Simulation summary

AgCuAl [C2/m], -1.5% biaxial strain in the (001) plane / r2SCAN / longest Al–neighbour distance in the first coordination sphere: 2.863 Å / strain along the (001) plane normal: 2.199 %
AlScO$_3$ [C2/m], under biaxial strain of -1.5% in the (001) plane / PBE / longest Al–neighbour distance in the first coordination sphere: 2.125 Å / strain along the (001) plane normal: 1.073 %
Al$_4$CuNiIr$_2$ [Cmmm], ε_[010] = +2.4%, uniaxial / PBEsol / longest Al–neighbour distance in the first coordination sphere: 3.116 Å / mean lateral strain ε$_{lat}$: -0.874 %
RuCuAl4 [P21/m], +1.5% uniaxial strain along [001] / PBEsol / longest Al–neighbour distance in the first coordination sphere: 3.117 Å
ordered Sc$_{0.5}$Ga$_{0.125}$Al$_{0.375}$N [Pm], ε_[100] = +1%, uniaxial / PBEsol / longest Al–neighbour distance in the first coordination sphere: 2.199 Å / mean lateral strain ε$_{lat}$: -0.208 %
ordered In$_{0.5}$Ga$_{0.5}$AlO$_3$ [Cm], under biaxial strain of +0.75% in the (010) plane / PBEsol / longest Al–neighbour distance in the first coordination sphere: 2.045 Å / strain along the (010) plane normal: -0.441 %
La2YAl3O9 [Cmmm], +1.6% biaxial strain in the (001) plane / PBEsol / longest Al–neighbour distance in the first coordination sphere: 1.917 Å / strain along the (001) plane normal: -1.067 %
ordered Ga$_{0.5}$Al$_{0.5}$N [Pmn2$_1$], ε_[100] = -1.2%, uniaxial / PBE / longest Al–neighbour distance in the first coordination sphere: 1.918 Å / mean lateral strain ε$_{lat}$: 0.279 %
Mn2AlB2 MAB phase [Cmmm] / PBE / longest Al–neighbour distance in the first coordination sphere: 2.281 Å
VAlAs$_2$I$_2$ [Amm2], ε_[100] = +1.5%, uniaxial / PBE+D3(BJ) / longest Al–neighbour distance in the first coordination sphere: 2.550 Å / mean lateral strain ε$_{lat}$: -0.012 %
TaAlO$_4$ [Cmmm] / PBE / longest Al–neighbour distance in the first coordination sphere: 1.973 Å
ordered Ga$_{0.5}$Al$_{0.5}$P$_{0.75}$As$_{0.25}$ [Pm], under biaxial strain of +3.6% in the (100) plane / PBEsol / longest Al–neighbour distance in the first coordination sphere: 2.443 Å / strain along the (100) plane normal: -1.712 %
AlGa$_2$P$_3$ [C222], under biaxial strain of -1.5% in the (010) plane / PBE / longest Al–neighbour distance in the first coordination sphere: 2.367 Å / strain along the (010) plane normal: 1.333 %
GaAlAsBi [I2$_1$2$_1$2$_1$], under biaxial strain of -1% in the (001) plane / r2SCAN / longest Al–neighbour distance in the first coordination sphere: 2.717 Å / strain along the (001) plane normal: 0.946 %
AlYO$_3$ [Imma], under biaxial strain of +2% in the (001) plane / PBEsol / longest Al–neighbour distance in the first coordination sphere: 1.950 Å / strain along the (001) plane normal: -1.121 %
MnAl6 [Cmcm] / PBE / longest Al–neighbour distance in the first coordination sphere: 2.980 Å
Sr2GaAl2Ge [Pmm2] / PBEsol / longest Al–neighbour distance in the first coordination sphere: 2.528 Å
Al$_3$La$_3$N$_2$O$_6$ [Cm], ε_[001] = -1.2%, uniaxial / PBEsol / longest Al–neighbour distance in the first coordination sphere: 1.914 Å / mean lateral strain ε$_{lat}$: 0.362 %
AlB$_3$N$_4$ [Pmm2] / PBE+D3(BJ) / longest Al–neighbour distance in the first coordination sphere: 1.699 Å
AlGa$_5$Sb$_6$ [C222] / PBE / longest Al–neighbour distance in the first coordination sphere: 2.697 Å
AlIn$_2$As$_2$Sb [Imm2], ε_[001] = -1.2%, uniaxial / r2SCAN / longest Al–neighbour distance in the first coordination sphere: 2.652 Å / mean lateral strain ε$_{lat}$: 0.412 %
AlInMgO$_4$ [Imma] / r2SCAN / longest Al–neighbour distance in the first coordination sphere: 1.988 Å
AlIn$_2$P$_2$Sb [Imm2], under biaxial strain of -3% in the (001) plane / PBEsol / longest Al–neighbour distance in the first coordination sphere: 2.600 Å / strain along the (001) plane normal: 3.196 %
ordered In$_{0.5}$Ga$_{0.25}$Al$_{0.25}$Sb [Cm], under biaxial strain of +1.5% in the (001) plane / PBE / longest Al–neighbour distance in the first coordination sphere: 2.747 Å / strain along the (001) plane normal: -1.216 %
AlH3 [Pnnm], -4.5% biaxial strain in the (010) plane / PBEsol / longest Al–neighbour distance in the first coordination sphere: 1.792 Å / strain along the (010) plane normal: 2.422 %
AlGaMgO$_4$ [Imma], under biaxial strain of -2% in the (001) plane / PBE / longest Al–neighbour distance in the first coordination sphere: 1.954 Å / strain along the (001) plane normal: 2.271 %
Al$_7$Ni [Cmmm], ε_[100] = -3%, uniaxial / PBE / longest Al–neighbour distance in the first coordination sphere: 3.233 Å / mean lateral strain ε$_{lat}$: 1.259 %
AlGaS$_3$ [Cc], under biaxial strain of +0.75% in the (001) plane / r2SCAN / longest Al–neighbour distance in the first coordination sphere: 2.305 Å / strain along the (001) plane normal: -0.277 %
AlGa$_2$N$_3$ [Imm2] / r2SCAN / longest Al–neighbour distance in the first coordination sphere: 1.895 Å
Al3GaP4 [Cm], +2.4% uniaxial strain along [010] / PBEsol / longest Al–neighbour distance in the first coordination sphere: 2.382 Å / mean lateral strain ε$_{lat}$: -0.618 %
Al$_5$Cu$_2$Ni$_2$Ir [Cm], under biaxial strain of -1% in the (001) plane / PBE / longest Al–neighbour distance in the first coordination sphere: 3.103 Å / strain along the (001) plane normal: 0.699 %
Al$_7$Ru$_2$Nb$_3$ [Fmmm], under biaxial strain of -0.5% in the (100) plane / r2SCAN / longest Al–neighbour distance in the first coordination sphere: 2.837 Å / strain along the (100) plane normal: 0.317 %